atomic N adsorbed on fluorinated monoclinic ZrO2(001), with 7.5 bridging F per nm², surface concentration 0.93E14 cm-2; r²SCAN+rVV10 (remark: a bond of the surface opens); shortest bond from adsorbate N to surface Zr: 2.03 Å; shortest bond from adsorbate N to surface O: 1.27 Å